{"formula": "pristine tungsten (110) substrate", "case": "surface W atom (bonded to 10 W, and to Mo of the adsorbate; level with the adsorbate-free surface's top heavy atom) beside reacted Mo(NtBu)2(NMe2)2 (split into C10H24MoN3 (on W) and C2H6N (on W)), coverage = 0.67/nm2", "xc": "PBEsol ΔSCF on r2SCAN+rVV10 geometries", "remark": "its lab check passed, but had no case like this; other products may be lower", "W 4f7/2 core-level binding energy relative to EF (calibrated against one experimental peak) [eV]": 31.09, "ΔBE(W 4f7/2) vs. the substrate peak [eV]": -0.31}